Calculated properties

According to r2SCAN, H interstitial in amorphous In-Sn-O (In:Sn = 1:1) (charge state +1, H forms a hydroxyl on an O with two In neighbours (2.12, 2.25 Å), nearest other O 2.28 Å from H) (remark: a learned potential made the glass; this method's wavenumbers just missed their lab check) has a harmonic O–H bond-stretching wavenumber of 3646 cm⁻¹, an O-H bond length of 0.971 Å and a Bader charge of H of 0.58 e. At the r2SCAN level, H interstitial in amorphous In-Si-O (In:Si = 14:1) (charge state +1, H forms a hydroxyl on an O with two In neighbours (2.12, 2.22 Å), nearest other O 1.69 Å from H) (remark: a learned potential made the glass; this method's wavenumbers just missed their lab check) shows a harmonic O–H bond-stretching wavenumber of 3118 cm⁻¹, an O-H bond length of 0.994 Å and a Bader charge of H of 0.62 e. At the r2SCAN level, H interstitial defect in amorphous SnO$_2$ (charge state -1, H forms a hydroxyl on an O with two Sn neighbours (2.16, 2.24 Å), nearest other O 1.89 Å from H) (remark: a learned potential made the glass; this method's wavenumbers just missed their lab check) shows a harmonic O–H bond-stretching wavenumber of 3296 cm⁻¹, an O-H bond length of 0.989 Å and a Bader charge of H of 0.61 e.